Formula, Case, Theory, Remark, In 1s BE shift (initial state only) vs. mean In BE of the defect-free film [eV], Initial-state In 1s core-level binding energy shift relative to the same atom in the defect-free structure [eV]
amorphous InZnO_x (In/Zn = 2/1), "In atom (bonded to 5 O and 1 H; to 6 O without the defect; 1.96 Å from the defect) at interstitial H (charge -1; as H on metal; nearest metals In at 1.8 Å, In at 2.0 Å, Zn at 2.9 Å, Zn at 3.1 Å and In at 3.4 Å)", DFT (r2SCAN), "not checked against measurements; a learned potential made the glass; usually not the lowest form at this charge; without the cell's charged background, about 0.2 eV higher per unit of positive charge; with the core hole its sign may differ", 0.16, -0.01
amorphous InGaO_x (In/Ga = 2/1), "In atom (bonded to 5 O; to 6 O without the defect; 3.56 Å from the defect) at an O vacancy (charge +2; the missing O was bonded to 2 In and 1 Ga; nearest metals In at 2.0 Å, In at 2.1 Å, Ga at 2.4 Å, In at 2.9 Å and Ga at 3.4 Å)", DFT (r2SCAN), "not checked against measurements; a learned potential made the glass; includes a lasting rearrangement of the glass; without the cell's charged background, about 0.2 eV higher per unit of positive charge; with the core hole its sign may differ", 0.01, 0.10
a-InGaZnO (In:Ga:Zn = 3:2:1), "In atom (bonded to 5 O; 2.92 Å from the defect) at an O vacancy holding two H (charge 0; as two H on metals; the missing O was bonded to 3 In and 1 Ga; nearest metals In at 2.1 Å, Ga at 2.2 Å, In at 2.4 Å, In at 2.4 Å and Ga at 3.7 Å)", DFT (r2SCAN), not checked against measurements; a learned potential made the glass; with the core hole its sign may differ, -0.25, -0.13
a-InGaZnO (In:Ga:Zn = 3:1:1), "In atom (bonded to 6 O; 3.42 Å from the defect) at an O vacancy (charge +2; the missing O was bonded to 1 In, 1 Ga and 1 Zn; nearest metals In at 2.1 Å, Ga at 2.1 Å, Zn at 2.4 Å, In at 3.2 Å and Ga at 3.3 Å)", DFT (r2SCAN), "not checked against measurements; a learned potential made the glass; without the cell's charged background, about 0.2 eV higher per unit of positive charge; with the core hole its sign may differ", 0.34, 0.05
amorphous In-Ga oxide (In:Ga = 1:1), "In atom (bonded to 5 O; 3.30 Å from the defect) at an O vacancy holding two H (charge 0; as two H on metals; the missing O was bonded to 3 Ga; nearest metals Ga at 1.6 Å, Ga at 2.1 Å, Ga at 2.4 Å, In at 3.3 Å and Ga at 3.4 Å)", DFT (r2SCAN), not checked against measurements; a learned potential made the glass; includes a lasting rearrangement of the glass; with the core hole its sign may differ, 0.18, 0.33
amorphous InZnO_x (In/Zn = 5/1), "In atom (bonded to 6 O; 3.83 Å from the defect) (the lower in shift of 2 such) at an O vacancy holding one H (charge +1; as H on metal; the missing O was bonded to 2 In and 1 Zn; nearest metals Zn at 1.9 Å, In at 2.2 Å, In at 2.6 Å, Zn at 2.7 Å and In at 3.3 Å)", DFT (r2SCAN), "not checked against measurements; a learned potential made the glass; includes a lasting rearrangement of the glass; without the cell's charged background, about 0.2 eV higher per unit of positive charge; with the core hole its sign may differ", -0.38, 0.04
a-InGaZnO (In:Ga:Zn = 1:3:2), "In atom (neighbours O at 2.03, 2.15, 2.24, 2.35 and 2.53 Å; H at 1.88 Å; nearest metal Zn at 3.10 Å; 1.86 Å from the defect) at an O vacancy holding one H (charge +1; as H on metal; the missing O was bonded to 2 In and 1 Ga; nearest metals In at 1.9 Å, In at 2.1 Å, Ga at 2.8 Å, Zn at 3.3 Å and Ga at 3.4 Å)", DFT (r2SCAN), "not checked against measurements; a learned potential made the glass; without the cell's charged background, about 0.2 eV higher per unit of positive charge; with the core hole its sign may differ", 0.54, 0.62
a-InGaZnO (In:Ga:Zn = 4:1:1), "In atom (bonded to 6 O; 3.80 Å from the defect) at an O vacancy with one H 2.9 Å away (charge -1; as H on metal; the missing O was bonded to 3 In and 1 Zn; the metals nearest to the vacant site are In at 1.9 Å, In at 2.1 Å, Zn at 2.2 Å, In at 2.2 Å and In at 3.6 Å)", DFT (r2SCAN), "not checked against measurements; a learned potential made the glass; it may ionize in a larger cell; metals trap two of the electrons, and in HSE06 such forms are almost never as stable as charge +1; without the cell's charged background, about 0.2 eV higher per unit of positive charge; with the core hole its sign may differ", -0.40, -0.54